Simulation summary

When a free-standing (001) film of 6 cation layers cut from polar orthorhombic (Pca21) ZrO2 (polar axis c, with 1 × (Cl⁻ added on the positive face and H⁺ added on the negative face) per 27 Å² cell) is calculated with r2SCAN+rVV10 (remark: not checked against measurements), the mean bond length of Cl bound to 2 cations (at the polarization's positive face) is 2.68 Å, the mean Bader charge of Cl bound to 2 cations (at the polarization's positive face) is -0.72 e, the mean bond length of O bound to 2 cations (at the polarization's positive face) is 1.99 Å, the mean Bader charge of O bound to 2 cations (at the polarization's positive face) is -1.27 e, the mean bond length of O bound to 3 cations (at the polarization's positive face) is 2.13 Å and the mean Bader charge of O bound to 3 cations (at the polarization's positive face) is -1.27 e.